Calculated properties

Within DD-PBE0 on HSE06 geometries, Si<sub>Ga</sub>-Be<sub>Ga</sub> in beta-Ga<sub>2</sub>O<sub>3</sub> (net charge +1, spin state S = 1/2, lattice sites: Ga (4 × O, d<sub>avg</sub> = 1.84 Å) and Ga (4 × O, d<sub>avg</sub> = 1.84 Å), symmetry ~Cs) is found to have a total beryllium spin population of -0.01 electrons, a total gallium spin population of -0.01 electrons, a total oxygen spin population of 1.02 electrons and a total silicon spin population of 0.00 electrons.

Fe on Ga's site next to interstitial Be in wurtzite GaN [P63mc] (charge +1, spin 2, about Cs symmetry) was studied in DD-PBE0 on HSE06 geometries, where its total beryllium spin population equals 0.00 electrons, its total iron spin population equals 3.54 electrons, its total gallium spin population equals 0.08 electrons and its total nitrogen spin population equals 0.38 electrons.